When gaseous OsBr3 (name: osmium tribromide) is calculated with ωB97M-V//ωB97X-D3(BJ), the change in cation energy upon geometry optimization from the neutral structure is -0.42 eV and the anion relaxation energy (E_relaxed − E_neutral geometry) is -0.45 eV.

We ran harmonic transition-state theory on r2SCAN+rVV10//rev-vdW-DF2 on the reaction MoO(OH)Cl2* → MoO2Cl2* + H* on Si-terminated Mo5Si3(110) (remark: the same calculation in rev-vdW-DF2 missed its lab check on barriers; a lower path, on which other bonds change too, may exist; the barrier may be far too high, as the path may not begin at the reactant's lowest pose) and found that its log10 of the backward rate constant in site⁻¹ s⁻¹ at 300 °C and unit coverages is 2.4.

When the 12 O atoms (those within 4 Å of the defect) at an O vacancy (charge 0; the missing O was bonded to 2 In and 1 Ga; nearest metals In at 1.7 Å, In at 2.3 Å, Ga at 2.4 Å, Ga at 3.1 Å and Zn at 3.5 Å) in amorphous oxide with a metal composition of In:Ga:Zn = 3:1:2 is calculated with r2SCAN (remark: not checked against measurements; a learned potential made the glass; it may ionize in a larger cell), the mean initial-state chemical shift in O 1s binding energy with respect to the same sites in the defect-free host is 0.01 eV.

When the •C≡Si3 defect near the interface of SiO₂ on polar-face 4H-SiC in model 3 (0.8 Å into the 4H-SiC from interface 2, the C face, (000-1), of 4H-SiC against SiO2, total charge 0, reaction: C-H → bare C + H in a nearby bond) is calculated with r2SCAN + harmonic transition-state theory (remark: one path at one site in one model; the bonds that change differ from those named; only H's modes are counted; no tunnelling; the same calculation in HSE06 missed its lab check), the ratio of forward rate constants for H and D, k_f(H)/k_f(D), at 125 °C is 3.6, the ratio of forward rate constants for H and D, k_f(H)/k_f(D), at 400 °C is 2.2, the reverse-rate isotope ratio, H over D, at T = 125 °C is 3.2 and the reverse-rate isotope ratio, H over D, at T = 400 °C is 2.1.

We ran a collision-limit estimate on ωB97M-V//PBE0-D3(BJ) on the gas-phase reaction [InMe2(OH)]2 → 2 InMe2(OH) (remark: not checked against measurements) and found that its log10 of the upper-bound first-order rate constant (s⁻¹) in the high-pressure limit at 200 °C is -2.2, its log10 of the upper-bound first-order rate constant (s⁻¹) in the high-pressure limit at 300 °C is 1.6 and its log10 of the upper-bound first-order rate constant (s⁻¹) in the high-pressure limit at 400 °C is 4.4.

When SiH₃Cl adsorbed on OH-terminated amorphous SiO₂ (4.1 OH nm⁻²) (associative (non-dissociative) adsorption at 0.69 nm⁻²) is calculated with HSE06-D3//r2SCAN+rVV10 (remark: the same calculation in r2SCAN+rVV10 missed its lab check; one small patch, and a learned potential made the glass; the surface is metastable, as it has a lower form), the E_ad (negative values indicate attraction to the surface) is -0.64 eV.

We ran PBEsol on the Al site occupied by La in a stack of amorphous Al₂O₃ between two TiN(001) contacts with an extra 5.2 O per nm² (3.6 Å from the electrode's outer plane at interface 1, in the amorphous Al2O3, at a site bonded to 1 N + 5 O, 8.6×10¹³ per cm²) (remark: one site in one model; the defect moves or rebonds away from this site; includes a wider rearrangement of the stack; not checked against measurements) and found that its formation energy at the electrode's Fermi level (against double hcp La and fcc Al) is -2.14 eV.

We ran LAK with a full core hole on r2SCAN geometries on the mean spectrum of 8 random O atoms in amorphous InGaZnO₄ generated with a cooling rate of 270 K/ps (quenched structure 4, no defects, broadening of 1 eV, energy axis shifted so the ZnO peak matches experiment) (remark: such values missed their lab check; a learned potential made the glass) and found that its O K-edge absorption threshold (taken at a cross-section of 0.25 Mb) is 531.72 eV, its normalized first moment of the O K-edge XAS spectrum over 528–548 eV is 538.41 eV, its O K-edge XAS peak position (1st of 2 peaks) is 534.0 eV and its O K-edge absorption peak energy (2nd of 2 peaks) is 538.7 eV.

When Pt₃Bi₂S₂ (I2₁3) (r2SCAN-relaxed structure) is calculated with r2SCAN + Boltzmann transport with a constant mean free path (remark: not checked against measurements), the transverse orbital magnetoresistance ratio averaged over three axes for field times mean free path of 100 T nm is 1.3 %, the transverse orbital magnetoresistance ratio averaged over three axes for field times mean free path of 1000 T nm is 50 %, the longitudinal orbital magnetoresistance Δρ/ρ at Bℓ = 100 T nm, averaged over three axes is 0.66 % and the longitudinal orbital magnetoresistance Δρ/ρ at Bℓ = 1000 T nm, averaged over three axes is 22 %.

When an H atom (of a hydroxyl; nearest O at 0.969 and 2.14 Å; its O has In at 2.12 Å (which has 6 O), In at 2.25 Å (4 O), In at 2.43 Å (6 O)) at interstitial H (charge -1; as a hydroxyl; nearest metals Ga at 2.7 Å, In at 2.7 Å, In at 2.8 Å, In at 2.9 Å and In at 3.1 Å) in amorphous In-Ga-Zn oxide (In:Ga:Zn = 2:2:1) is calculated with r2SCAN (remark: such values missed their lab check, which had only other elements; a learned potential made the glass; metals trap two of the electrons, and in HSE06 such forms are almost never as stable as charge +1), the C_Q(²H) is 0.279 MHz and the quadrupolar asymmetry parameter η_Q is 0.03.

When gaseous Si(OMe)3(OEt) (name: ethoxytrimethoxysilane) is calculated with binary-encounter-Bethe (BEB) theory on Hartree-Fock orbitals with an ωB97M-V threshold (remark: not checked against measurements), the electron collisional ionisation rate coefficient in a Maxwellian plasma with kT_e = 2 eV is 2.1e-16 m³/s, the electron collisional ionisation rate coefficient in a Maxwellian plasma with kT_e = 3 eV is 2.2e-15 m³/s, the electron collisional ionisation rate coefficient in a Maxwellian plasma with kT_e = 5 eV is 1.9e-14 m³/s and the electron collisional ionisation rate coefficient in a Maxwellian plasma with kT_e = 10 eV is 1.2e-13 m³/s.

When a ligand-exchange intermediate for RhCl(CO)₂(g) + AlH₃(g) → RhH(CO)₂(g) + AlH₂Cl(g) (total spin 0, having both the existing and the new bonds) is calculated with PBE0-D3(BJ)//ωB97X-D3(BJ) (remark: not checked against measurements), the relative enthalpy ΔH at 298 K (isolated reactants taken as zero) is -241.8 kJ/mol.

We ran r2SCAN on r2SCAN+rVV10 geometries on a freestanding Hf₀.₅Zr₀.₅O₂ membrane with (111) faces and 5 cation layers, derived from the monoclinic P21/c polymorph (interleaved Hf and Zr planes, top and bottom surfaces each with 2 H₂O adsorbed per 49 Å² cell) (remark: not checked against measurements) and found that its energy with respect to the bulk monoclinic (P21/c) phase and isolated H₂O at 0 K is 109.9 meV per cation.

When an isolated pair of neutral Cl and Sc atoms (lowest electronic state found, the interaction energy over the bare nuclei's repulsion) is calculated with scalar-relativistic r2SCAN (remark: not checked against measurements), the ratio of the interatomic potential to the unscreened nuclear Coulomb repulsion at 1.6 Å is 0.000878, the ratio of the interatomic potential to the unscreened nuclear Coulomb repulsion at 1.8 Å is -0.000732 and the ratio of the interatomic potential to the unscreened nuclear Coulomb repulsion at 2 Å is -0.00164.

We ran harmonic transition-state theory on r2SCAN+rVV10//rev-vdW-DF2 on SiF₃CH₃* dissociation into CH₃* and SiF₃* on W(110) (remark: the same calculation in rev-vdW-DF2 missed its lab check on barriers; DFT didn't follow the whole path) and found that its log10 of the forward rate coefficient in s⁻¹ at 200 °C is 7.2, its log10 of the forward rate coefficient in s⁻¹ at 300 °C is 7.8, its log10 of the forward rate coefficient in s⁻¹ at 400 °C is 8.2, its log10 of the backward rate constant in site⁻¹ s⁻¹ at 300 °C and unit coverages is -3.2 and its log10 of the reactive sticking coefficient at 300 °C is -4.1.

We ran transition-state theory on optB88-vdW//r2SCAN+rVV10 on the reaction [C5H6O2]H* + Hf(OtBu)4 → [C5H6O2]Hf(OtBu)3* + tBuOH (Hf(OtBu)4 = tetrakis(tert-butoxo)hafnium) at a full inhibitor layer of acetylacetone (enol) (bound by Hacac → C5H7O2* + ½ H2; 2.5 per nm²), less one molecule per cell, on bare Ru(0001) (1.57 nm² cell, gas at 10 Pa) (remark: not checked against measurements; an unconfirmed saddle; with estimated vibrations) and found that its Arrhenius activation energy of the reaction from the adsorbed state at 250 °C is 0.65 eV, its log10 of the rate constant from the adsorbed state in s⁻¹ at 250 °C is 5.5, its common logarithm of the rate coefficient for the reverse process (per second) at 250 °C is 10.2 and its log10 of the reaction probability at 250 °C is -1.7.